Computed values

- MoNiSi (space group F4̄3m), arsenic incorporated on the silicon sublattice, site fraction 1/8: PBE electronic DOS in a window of about ±0.4 eV centered on the Fermi energy 0.989 states/eV per atom, electron spin polarization in an energy window around EF 14.91 %, M_tot per cell 12.97 μ_B, largest single-site spin moment (m_max) 1.217 μ_B
- InN, (112̄0)-oriented film, film thickness ~7 Å: SCAN ionization potential (IP) 5.57 eV
- Y₃Ga₂InN₆ (space group Cm): PBEsol mean nearest-neighbour (NN) distance of gallium for a coordination number of 6 2.267 Å
- InGa2Al3N6 (space group P3m1), Ge substituting for Ga (site 1 of 2), 1 in 6: PBEsol energy of substitution 1.73 eV
- ordered Si₀.₅Ge₀.₅ (space group Imm2), with -1.2% equibiaxial strain applied parallel to (110): HSE06@PBE (remark: doubtful: the k-points may have missed a band edge, or a crossing of bands) calculated max. energy gap near EF 1.009 eV, calculated ε(lowest unoccupied) − ε(highest occupied) 1.009 eV; vs experimental value: Si0.5Ge0.5 (alloy, amorphous): optical gap 1.45 eV (film, hydrogenated a-Si,Ge:H, about 50 at.% Ge, glow discharge, Tauc plot)
- TiSn₂S₄Se₂ (space group P3m1), aluminum incorporated on the tin sublattice (next to 3 S and 3 Se), x_Al = 25%: r²SCAN+D3(BJ) cell parameter a 3.582 Å, c-axis length 17.82 Å, avg. dopant–NN distance (6 neighbors) 2.515 Å, change in average atomic volume -3.335 %
- Se (space group P3₁21), neutral native selenium interstitial, referenced to the elemental phases, 27 atoms per supercell, biaxial ε∥ = -0.8% in (0001): SCAN (remark: doubtful: it includes the strain energy of another functional's geometry) formation energy 1.93 eV
- Na₂TeO₃ (space group Pma2), (100) surface, slab thickness = 15.9 Å: PBE surface energy 0.33 J/m²
- cubic SrF₂ (space group Fm3̄m), (111) surface, slab thickness = 10.1 Å: PET-MAD-S 1.6+D3(BJ) (machine-learned potential) surface energy 0.55 J/m²; vs experimental value: surface energy 0.356 J/m² (single crystal, (111) face, cleavage)
- α-CdSO₄ (space group Pmn2₁): r²SCAN formation energy per atom -1.54 eV per atom; vs experimental value: formation enthalpy -933.4 kJ/mol (single crystal, 298 K)
- HfZrTiN₃ (space group P3m1): PBEsol cell parameter a 3.136 Å, c-axis length 7.640 Å
- tetragonal WO₃ (space group P4/ncc), molybdenum incorporated on the tungsten sublattice, site fraction 1/8: PBEsol (remark: doubtful: the cells may differ in a second way, such as a distortion that only some of them made, so their differences needn't come from the stated change) calculated max. energy gap near EF 1.323 eV, calculated ε(lowest unoccupied) − ε(highest occupied) 1.323 eV; vs experimental value: undoped WO3 (phase not stated): band gap 2.7 eV (indirect, approximate)